Formula, Space group, System, Functional, Remark, Quadrupole coupling eQVzz/h of ⁹¹Zr [MHz]
monoclinic ZrO2, P21/c, "vacancy of O, charge -1, spin 1/2, on the O site with 4 Zr at a mean 2.21 Å, about C1 symmetry, nucleus: Zr with 6 O at 2.07 to 2.26 Å, 3.43 Å from the atom with the most spin", DD-PBE0 on HSE06 geometries, not checked against measurements, -33.7